First-principles data

crystal  symmetry  case  theory  volume [Å³ per atom]
MgNOSc  P4/mmm  [001] axis strained uniaxially by -1.2%  GGA-PBEsol  10.4
Nb2Ge3  I4/mmm  -  HSE  16.3
BaPdInSn2  I4mm  -  SG4  26.3
Al2Mg2S2Se3  P-3m1  -  r2SCAN+D3(BJ)  21.8
CsNaAg2Te2  P-3m1  -  SevenNet-0+D3(BJ) (machine-learned potential)  29.9
PbS4Sn3  Cmmm  -  HISS+SOC  25.0
BaCaBeSb2  Cmc21  -  GGA-PBEsol  28.9
MoSe4Sn  Cm  -  optPBE-vdW  24.7